Q: What does r²SCAN give for ScGe2 [Cmcm]?
A: The solar absorptance αs (flat surface) is 37 %, the quasi-static Q_LSPR (−ε1/ε2) at 555 nm is 0.24, the reflectance (555 nm) is 58 %, the visible light transmittance of a film 10 nm thick is 26 % and the variation of reflectance R with polarisation at 555 nm is 11 points.

Task: estimate the r²SCAN result for In2Sr [P6_3/mmc].
Answer: solar absorptance αs (flat surface) 40 %, quasi-static Q_LSPR (−ε1/ε2) at 633 nm 0.27, reflectance (633 nm) 71 %, visible light transmittance of a film 10 nm thick 14 %, variation of reflectance R with polarisation at 633 nm 10 points and intermediate principal plasma energy normalized to the largest 1

Q: What does r²SCAN give for BaCu2Sb2 [P4/nmm]?
A: The solar absorptance αs (flat surface) is 50 %, the quasi-static Q_LSPR (−ε1/ε2) at 555 nm is 0.00, the reflectance (555 nm) is 34 %, the visible light transmittance of a film 10 nm thick is 34 % and the variation of reflectance R with polarisation at 555 nm is 9 points.

Q: What does r²SCAN give for Li5Hg3 [P63/mcm]?
A: The solar absorptance αs (flat surface) is 17 %, the quasi-static Q_LSPR (−ε1/ε2) at 633 nm is 2.24, the reflectance (633 nm) is 84 %, the visible light transmittance of a film 10 nm thick is 39 %, the variation of reflectance R with polarisation at 633 nm is 4 points and the intermediate principal plasma energy normalized to the largest is 0.75.

Q: What does r²SCAN give for BaRh2B2 [I4/mmm]?
A: The solar absorptance αs (flat surface) is 58 %, the quasi-static Q_LSPR (−ε1/ε2) at 800 nm is 0.00, the reflectance (800 nm) is 39 %, the visible light transmittance of a film 10 nm thick is 39 %, the variation of reflectance R with polarisation at 800 nm is 10 points and the intermediate principal plasma energy normalized to the largest is 1.

Task: estimate the r²SCAN result for Nb6PtAl [Pm-3].
Answer: solar absorptance αs (flat surface) 33 %, quasi-static Q_LSPR (−ε1/ε2) at 633 nm 0.24, reflectance (633 nm) 65 % and visible light transmittance of a film 10 nm thick 14 %

Task: estimate the r²SCAN+rVV10 result for Th2KSe6 [Immm].
Answer: solar absorptance αs (flat surface) 63 %, quasi-static Q_LSPR (−ε1/ε2) at 633 nm 0.00 and reflectance (633 nm) 34 %

Task: estimate the r²SCAN result for Cd5AuMg2Li2 [R-3m].
Answer: solar absorptance αs (flat surface) 18 %, quasi-static Q_LSPR (−ε1/ε2) at 300 nm 1.68, reflectance (300 nm) 68 %, visible light transmittance of a film 10 nm thick 19 %, variation of reflectance R with polarisation at 300 nm 3 points and intermediate principal plasma energy normalized to the largest 1

Q: What does r²SCAN+rVV10 give for CsCl-type HgLi?
A: The solar absorptance αs (flat surface) is 19 %, the quasi-static Q_LSPR (−ε1/ε2) at 532 nm is 1.21, the reflectance (532 nm) is 75 %, the visible light transmittance of a film 10 nm thick is 23 %, the variation of reflectance R with polarisation at 532 nm is 0 points and the intermediate principal plasma energy normalized to the largest is 1.

Task: estimate the r²SCAN result for PdCa3Sr [Aem2].
Answer: solar absorptance αs (flat surface) 32 %, quasi-static Q_LSPR (−ε1/ε2) at 633 nm 1.59, reflectance (633 nm) 73 %, visible light transmittance of a film 10 nm thick 60 %, variation of reflectance R with polarisation at 633 nm 3 points and average interband ε2 from 800 to 2500 nm 36.8

Task: estimate the r²SCAN result for Bi2AgSrO6 [Cmmm].
Answer: solar absorptance αs (flat surface) 75 % and visible light transmittance of a film 200 nm thick 11 %

Task: estimate the r²SCAN result for YAu8 [I4/mmm].
Answer: solar absorptance αs (flat surface) 29 %, quasi-static Q_LSPR (−ε1/ε2) at 633 nm 1.42, reflectance (633 nm) 76 % and visible light transmittance of a film 10 nm thick 44 %

Q: What does r²SCAN+rVV10 give for Ba2Zn2I [R-3m]?
A: The solar absorptance αs (flat surface) is 54 %, the quasi-static Q_LSPR (−ε1/ε2) at 633 nm is 0.24 and the reflectance (633 nm) is 45 %.

Q: What does r²SCAN give for BiPdTe [P213]?
A: The solar absorptance αs (flat surface) is 42 %, the quasi-static Q_LSPR (−ε1/ε2) at 633 nm is 0.00, the reflectance (633 nm) is 53 % and the visible light transmittance of a film 10 nm thick is 19 %.

Task: estimate the r²SCAN+rVV10 result for K4Na4Ni3Ga4 [P-3m1].
Answer: solar absorptance αs (flat surface) 30 %, quasi-static Q_LSPR (−ε1/ε2) at 555 nm 1.28, reflectance (555 nm) 61 %, visible light transmittance of a film 10 nm thick 70 %, variation of reflectance R with polarisation at 555 nm 12 points and intermediate principal plasma energy normalized to the largest 1

Task: estimate the r²SCAN+rVV10 result for Hf2Sb3Te [Cm].
Answer: solar absorptance αs (flat surface) 53 % and quasi-static Q_LSPR (−ε1/ε2) at 800 nm 0.00

Task: estimate the r²SCAN+rVV10 result for ThSi2-type BaGe2.
Answer: solar absorptance αs (flat surface) 50 %, quasi-static Q_LSPR (−ε1/ε2) at 1064 nm 0.00, reflectance (1064 nm) 61 %, visible light transmittance of a film 10 nm thick 45 % and variation of reflectance R with polarisation at 1064 nm 10 points

Q: What does r²SCAN+rVV10 give for Sn6NiLu2 [Cmmm]?
A: The solar absorptance αs (flat surface) is 37 %, the quasi-static Q_LSPR (−ε1/ε2) at 633 nm is 0.23, the reflectance (633 nm) is 62 %, the visible light transmittance of a film 10 nm thick is 19 %, the variation of reflectance R with polarisation at 633 nm is 3 points and the average interband ε2 from 800 to 2500 nm is 41.2.

Q: What does r²SCAN give for Ru4BaKAs4 [Cmmm]?
A: The solar absorptance αs (flat surface) is 57 %, the quasi-static Q_LSPR (−ε1/ε2) at 633 nm is 0.00, the reflectance (633 nm) is 45 %, the visible light transmittance of a film 10 nm thick is 30 %, the variation of reflectance R with polarisation at 633 nm is 5 points and the average interband ε2 from 800 to 2500 nm is 13.8.

Q: What does r²SCAN give for CaZn2Al2 [I4/mmm]?
A: The solar absorptance αs (flat surface) is 37 %, the quasi-static Q_LSPR (−ε1/ε2) at 555 nm is 0.00, the reflectance (555 nm) is 56 %, the visible light transmittance of a film 10 nm thick is 18 %, the variation of reflectance R with polarisation at 555 nm is 6 points and the intermediate principal plasma energy normalized to the largest is 1.

Task: estimate the r²SCAN+rVV10 result for Na3LiF2 [R-3m].
Answer: solar absorptance αs (flat surface) 32 %, quasi-static Q_LSPR (−ε1/ε2) at 633 nm 4.79 and reflectance (633 nm) 68 %

Task: estimate the r²SCAN result for Al4CaLi [F-43m].
Answer: solar absorptance αs (flat surface) 30 %, quasi-static Q_LSPR (−ε1/ε2) at 633 nm 0.82, reflectance (633 nm) 68 %, visible light transmittance of a film 10 nm thick 32 %, variation of reflectance R with polarisation at 633 nm 0 points and intermediate principal plasma energy normalized to the largest 1

Q: What does r²SCAN give for Au2MgLi [Fm-3m]?
A: The solar absorptance αs (flat surface) is 16 %, the quasi-static Q_LSPR (−ε1/ε2) at 633 nm is 1.67, the reflectance (633 nm) is 84 %, the visible light transmittance of a film 10 nm thick is 24 %, the variation of reflectance R with polarisation at 633 nm is 0 points and the intermediate principal plasma energy normalized to the largest is 1.

Q: What does r²SCAN give for L21 InPd2Sc?
A: The solar absorptance αs (flat surface) is 39 %, the quasi-static Q_LSPR (−ε1/ε2) at 633 nm is 0.68, the reflectance (633 nm) is 51 % and the visible light transmittance of a film 10 nm thick is 53 %.

Q: What does r²SCAN give for Rh6ScSiP3 [P-6]?
A: The solar absorptance αs (flat surface) is 48 %, the quasi-static Q_LSPR (−ε1/ε2) at 450 nm is 0.00, the reflectance (450 nm) is 47 % and the variation of reflectance R with polarisation at 450 nm is 9 points.

Task: estimate the r²SCAN+rVV10 result for Hg4Mg5Sb [P4/mmm].
Answer: solar absorptance αs (flat surface) 12 %, quasi-static Q_LSPR (−ε1/ε2) at 633 nm 3.01, reflectance (633 nm) 89 %, visible light transmittance of a film 10 nm thick 31 % and variation of reflectance R with polarisation at 633 nm 15 points

Task: estimate the r²SCAN result for AlGaPd [Pnma].
Answer: solar absorptance αs (flat surface) 19 %, quasi-static Q_LSPR (−ε1/ε2) at 633 nm 3.65, reflectance (633 nm) 88 %, visible light transmittance of a film 10 nm thick 53 % and variation of reflectance R with polarisation at 633 nm 1 points

Task: estimate the r²SCAN result for SrLu2Pd3 [P4/mmm].
Answer: solar absorptance αs (flat surface) 36 %, quasi-static Q_LSPR (−ε1/ε2) at 633 nm 1.04, reflectance (633 nm) 69 %, visible light transmittance of a film 10 nm thick 47 %, variation of reflectance R with polarisation at 633 nm 5 points and average interband ε2 from 800 to 2500 nm 21.6

Q: What does r²SCAN give for Cd2Hg2Na11 [Cmm2]?
A: The solar absorptance αs (flat surface) is 17 %, the quasi-static Q_LSPR (−ε1/ε2) at 555 nm is 2.94, the reflectance (555 nm) is 80 %, the visible light transmittance of a film 10 nm thick is 63 %, the variation of reflectance R with polarisation at 555 nm is 16 points and the intermediate principal plasma energy normalized to the largest is 0.56.

Task: estimate the r²SCAN+rVV10 result for Zn3Te [Pm-3m].
Answer: solar absorptance αs (flat surface) 19 %, quasi-static Q_LSPR (−ε1/ε2) at 633 nm 1.59, reflectance (633 nm) 81 %, visible light transmittance of a film 10 nm thick 23 % and variation of reflectance R with polarisation at 633 nm 0 points

Q: What does r²SCAN give for Al3MgBa2 [R-3m]?
A: The solar absorptance αs (flat surface) is 38 %, the quasi-static Q_LSPR (−ε1/ε2) at 555 nm is 0.32, the reflectance (555 nm) is 59 %, the visible light transmittance of a film 10 nm thick is 25 %, the variation of reflectance R with polarisation at 555 nm is 1 points and the intermediate principal plasma energy normalized to the largest is 1.

Q: What does r²SCAN give for Mg2Ca [Fd-3m]?
A: The solar absorptance αs (flat surface) is 19 %, the quasi-static Q_LSPR (−ε1/ε2) at 250 nm is 1.04, the reflectance (250 nm) is 54 %, the visible light transmittance of a film 10 nm thick is 53 % and the variation of reflectance R with polarisation at 250 nm is 0 points.